First-principles data

According to LDA (VWN), U2SiGeO8 (I-4) (remark: doubtful: it includes the strain energy of another functional's geometry) has an enthalpy of mixing ΔH_mix from the I41/a end members UGeO4 and USiO4 of 6.119 meV atom⁻¹.